Calculated properties

[r2SCAN+U+rVV10] trigonal Rb3Mn2PdCl9 (space group P-3m1): electron mass (in the ab plane) = 0.56 m_e
[r2SCAN+rVV10] monoclinic Rb3USn2S6 (space group C2/m): electron mass (along b) = 6.1 m_e, electron mass (along a) = 14 m_e